Calculated properties

compound & space group & system & functional & longest Al bond length in the first coordination shell [angstrom] & mean transverse normal strain [%] \\
\hline
In$_{2}$AlSb$_{3}$ & Imm2 & -1% uniaxial deformation along [100] & r2SCAN meta-GGA & 3.725 & 0.059 \\